Simulation summary

formula & space group & functional & median phonon energy weighted by contribution to the resistivity at 77 K [meV] \\
\hline
β1-Cu$_{3}$Al & Fm-3m & r2SCAN meta-GGA & 9.7 \\
intermetallic VWMo$_{2}$ & Fm-3m & r2SCAN meta-GGA & 23 \\
L21 TmPd2Sn & - & r2SCAN meta-GGA & 5.2 \\
intermetallic CaYPt$_{2}$ & P4/mmm & PBEsol+SOC & 7.2 \\
intermetallic Cu$_{2}$ZrIn & Fm-3m & r2SCAN meta-GGA & 10 \\
scandium zirconium nitride (ScZrN$_{2}$) & R-3m & r2SCAN meta-GGA & 24 \\
intermetallic CaSn & Cmcm & PBEsol+SOC & 9.3 \\
tantalum iron phosphide (TaFeP) & Pnma & PBEsol+SOC & 16 \\
LaScNi2Si2 & P-3m1 & r2SCAN meta-GGA & 12 \\
intermetallic Ti$_{3}$W & Cmcm & PBEsol+SOC & 11 \\
intermetallic Zr$_{6}$GaBi$_{2}$ & P-62m & PBEsol+SOC & 13 \\
intermetallic Sm$_{2}$Pd$_{2}$Pb & P4/mbm & r2SCAN meta-GGA & 8.5 \\